compound  case  theory  remark  result
bare AlN(10-10)  ordered monolayer of the phosphonic acid C11H26NO3P (R-PO(OH)2 → RPO3H* + H*, R = 11-aminoundecyl, H* on a surface anion), 3.24 molecules per nm², 1 per cell  r2SCAN+rVV10 on rev-vdW-DF2 geometries  this kind of calculation missed its lab check; such changes were mostly too negative; protons moved, so the layer isn't quite the equation's product  surface-dipole contribution to the work function change on coating (vacuum-level step, no band bending) 0.12 eV
bare tetragonal SrTiO3(001), SrO-ended  ordered monolayer of the phosphonic acid C12H27O3P (R-PO(OH)2 → RPO3H* + H*, R = dodecyl, H* on a surface anion), 2.2 molecules per square nanometre, with 2 in the computational cell  optB88-vdW on rev-vdW-DF2 geometries  this kind of calculation missed its lab check; such changes were mostly too negative; protons moved, so the layer isn't quite the equation's product; includes a rearrangement of the surface  surface-dipole contribution to the work function change on coating (vacuum-level step, no band bending) 1.92 eV
clean NiAl(110) surface  ordered monolayer of the phosphonic acid C11H25O4P (R-PO(OH)2 → RPO3H* + ½ H2, R = 11-hydroxyundecyl), 4.33 molecules per square nanometre, with 1 in the computational cell  BEEF-vdW on rev-vdW-DF2 geometries  this kind of calculation missed its lab check; such changes were mostly too negative  overlayer-induced change in work function ΔW -1.76 eV
pristine Ru(0001)  ordered monolayer of the thiol C6H6S (R-SH → RS* + ½ H2, R = phenyl), 3.97 molecules per square nanometre, with 2 in the computational cell  rev-vdW-DF2  this kind of calculation missed its lab check; such changes were mostly too negative; a ring has leant over, and binds through its carbons  overlayer-induced change in work function ΔW -1.89 eV
bare Ga2O3(010) in its β phase  ordered monolayer of the sulfonic acid C6H6O3S (R-SO3H → RSO3* + H*, R = phenyl, H* on a surface anion), 1.46 molecules per square nanometre, with 1 in the computational cell  rev-vdW-DF2  this kind of calculation missed its lab check; such changes were mostly too negative  surface-dipole contribution to the work function change on coating (vacuum-level step, no band bending) -0.75 eV
bare Nb(110)  ordered monolayer of the phosphonic acid C18H39O3P (R-PO(OH)2 → RPO3H* + ½ H2, R = octadecyl), 3.72 molecules per nm², 2 per cell  optB88-vdW on rev-vdW-DF2 geometries  this kind of calculation missed its lab check; such changes were mostly too negative; noisy by about 0.05 eV  overlayer-induced change in work function ΔW -1.98 eV
clean TiN(100) surface  ordered monolayer of the sulfonic acid C18H38O3S (R-SO3H → RSO3* + ½ H2, R = octadecyl), 4.48 molecules per square nanometre, with 2 in the computational cell  rev-vdW-DF2  this kind of calculation missed its lab check; such changes were mostly too negative  overlayer-induced change in work function ΔW 0.71 eV
clean rutile SnO2(110)  ordered monolayer of the carboxylic acid C13H23F3O2 (R-COOH → RCOO* + H*, R = 12,12,12-trifluorododecyl, H* on a surface anion), 3.11 molecules per square nanometre, with 2 in the computational cell  optB88-vdW on rev-vdW-DF2 geometries  this kind of calculation missed its lab check; sensitive to the slab's thickness; such changes were mostly too negative  surface-dipole contribution to the work function change on coating (vacuum-level step, no band bending) -0.98 eV
bare RuAl(110)  ordered monolayer of the alcohol C18H38O (R-OH → RO* + ½ H2, R = octadecyl), 3.19 molecules per nm², 2 per cell  optB88-vdW on rev-vdW-DF2 geometries  this kind of calculation missed its lab check; r2SCAN+rVV10's magnetism here may be an artefact; such changes were mostly too negative; noisy by about 0.05 eV  overlayer-induced change in work function ΔW -1.55 eV
bare Rh(111)  ordered monolayer of the thiol C11H25NS (R-SH → RS* + ½ H2, R = 11-aminoundecyl), 4.02 molecules per nm², 1 per cell  optB88-vdW on rev-vdW-DF2 geometries  this kind of calculation missed its lab check; such changes were mostly too negative; noisy by about 0.05 eV  overlayer-induced change in work function ΔW -2.51 eV
pristine Ni(111)  ordered monolayer of the phosphonic acid C12H11O3P (R-PO(OH)2 → RPO3H* + ½ H2, R = biphenyl-4-yl), 3.85 molecules per square nanometre, with 2 in the computational cell  optB88-vdW on rev-vdW-DF2 geometries  this kind of calculation missed its lab check; such changes were mostly too negative; noisy by about 0.05 eV  overlayer-induced change in work function ΔW -1.95 eV
pristine Ir(111)  ordered monolayer of the phosphonic acid C11H26NO3P (R-PO(OH)2 → RPO3H* + ½ H2, R = 11-aminoundecyl), 5.24 molecules per square nanometre, with 1 in the computational cell  rev-vdW-DF2  this kind of calculation missed its lab check; such changes were mostly too negative  overlayer-induced change in work function ΔW -3.04 eV